Simulation summary

Task: estimate the r2SCAN result for a Zn atom (neighbours O at 1.88, 2.02 and 2.22 Å; H at 1.60 Å; nearest metal Zn at 2.92 Å; 1.6 Å from the defect) at interstitial H (charge -1; as H on metal; nearest metals Zn at 1.6 Å, Zn at 2.6 Å, Ga at 2.7 Å, Zn at 3.1 Å and In at 3.1 Å) in a-InGaZnO4 at a low density of 5.24 g/cm³ (remark: not checked against measurements; a learned potential made the glass; usually not the lowest form at this charge; without the cell's charged background, about 0.2 eV higher per unit of positive charge; with the core hole its sign may differ).
Answer: Zn 1s BE shift (initial state only) vs. mean Zn BE of the defect-free film 0.03 eV and defect-induced initial-state shift in the Zn 1s binding energy of the same atom -0.12 eV